Calculated properties

When Rb₂Au (Fm3̄m) is calculated with r2SCAN, from the optical spectrum, the Drude plasma frequency is 1.88 eV.

We ran r2SCAN+rVV10 on Ba₂AsCl (P6₃/mmc) and found that its dn_avg/dP is 34.77 10⁻³ per GPa, its max. stress optical coefficient (SOC) is 22.11 per TPa, its maximum acousto-optical figure of merit n⁶p²/(ρv³) for longitudinal sound waves is 33.45 10⁻¹⁵ s³/kg and its maximum Brillouin figure of merit n⁷p²/(ρv) is 1373 10⁻⁹ m² s/kg.

We ran r2SCAN+rVV10 on LiBi(IO₃)₄ (Cc) and found that its cell volume per atom is 15 Å3/atom.

When Tl₂WO₃(TeO₃) (R3m) is calculated with r2SCAN+rVV10, the ΔE_f is -1.5 eV atom⁻¹.

We ran r2SCAN's bands with HSE06's correction to the gap (with spin-orbit coupling) on tetragonal ZrOS (P4/nmm) (temperature: 300, carriers: holes, doping: 19) and found that its calculated E_g (with SOC) is 1.61 eV.

We ran r2SCAN on PbLaAuF₈ (I4̄) and found that its cell volume per atom is 21 Å3/atom.

When MgHg₂ZnS₄ (I4̄) is calculated with HSE06, the calculated bandgap energy is 1.9 eV.

We ran r2SCAN+rVV10 on K₂PbCl₆ (P3̄) and found that its cell volume per atom is 28 Å3/atom.

When TeSe₅ (C2) is calculated with r2SCAN, the CBM effective mass is 0.14 m₀.

When La2C2Cl (C2/m) is calculated with r2SCAN, the ΔE_f is -1.1 eV atom⁻¹.

We ran r2SCAN on LaIrSiN (P4/nmm) and found that its ΔE_f is -1.4 eV atom⁻¹.

We ran r2SCAN on La₂(CN₂)NCl (Cmmm) and found that its calculated min. direct gap is 2.72 eV.

When SrGe₂O₅ (P1̄) is calculated with r2SCAN, the density is 5.42 g/cm³ and the cohesive energy E_c is 5.22 eV atom⁻¹.

We ran PBEsol on KAlSi₂O₆ (P2₁) and found that its calculated min. direct gap is 4.88 eV.

We ran r2SCAN+rVV10 on CsTlCl₄ (I4₁/a) and found that its density is 3.78 g/cm³, its energy above the lowest-energy combination of other phases is 49 meV/atom and its cohesive energy E_c is 2.84 eV atom⁻¹.

We ran r2SCAN+rVV10 on In₃SbTe₂ (P3̄m1) and found that its density is 6.89 g/cm³, its energy above the lowest-energy combination of other phases is 51 meV/atom, its cohesive energy E_c is 2.91 eV atom⁻¹ and its DOS(E_F) is 0.28 per eV per atom.

We ran r2SCAN+rVV10 on PbHgI4 (P1) and found that its net magnetic moment μ is 0.0 μB/atom.

We ran r2SCAN, from the optical spectrum on YSe₂S (Cmcm) and found that its Drude plasma frequency is 7.11 eV.

When NaPt₂S₃ (R3̄m) is calculated with r2SCAN, the ε_∞ is 8.84.

When LiSCN (C2/m) is calculated with r2SCAN+rVV10, the cell volume per atom is 16 Å3/atom.

We ran r2SCAN+rVV10 on KNaLuF5 (C2/m) and found that its ΔE_f is -3.7 eV atom⁻¹.

We ran r2SCAN on Na₅PS₄Br₂ (Amm2) and found that its electronic dielectric permittivity ε_el (r2SCAN meta-GGA) is 3.17.

We ran r2SCAN+rVV10 on TlCuTe (P213) and found that its calculated bandgap energy is 1.0 eV.

When ilmenite-type NiMnO₃ (R3̄) is calculated with derived from r2SCAN+U and from harmonic phonons (PBEsol), the harmonic volumetric specific heat at 298 K calculated with PBEsol is 3.18 MJ/(m³·K).

We ran r2SCAN on Ca₂RhH₅ (P4/mmm) and found that its net magnetic moment μ is 0.1 μB/atom.

We ran DD-r2SCANH with spin-orbit coupling on NbSeBr (R3m) and found that its DD-r2SCANH minimum direct gap minus fundamental gap is 0.47 eV.

We ran PBEsol, Reuss's bound at 300 K on Li₄PdHg₂Cd (I4/mmm) and found that its bulk modulus in the Reuss approximation at room temperature calculated with the PBEsol functional is 39.8 GPa.

We ran HSE06 on LiAlTe₂ (I4̄2d) and found that its calculated min. direct gap is 3.13 eV.

When K₃CuMo₂O₈ (P2₁/c) (element: O) is calculated with r2SCAN, with a core hole, the average O 1s binding energy (core-hole method) is 530.44 eV and the range of O 1s core-level binding energies across sites is 0.65 eV.

We ran r2SCAN+D4 on TaIrGe (F-43m) and found that its ΔE_f is -0.7 eV atom⁻¹.

We ran r2SCAN+rVV10 on Pb₇O(BO₃)(CO₃)₃(OH)₃ (P6₃mc) and found that its density is 7.17 g/cm³, its energy above the lowest-energy combination of other phases is -2 meV/atom and its cohesive energy E_c is 4.97 eV atom⁻¹.

We ran r2SCAN on Ag2BaGeSe4 (I222) and found that its maximum eigenvalue of the hole effective-mass tensor is 0.606 m₀ and its VB1–VB2 splitting at the VBM is 1.64 eV.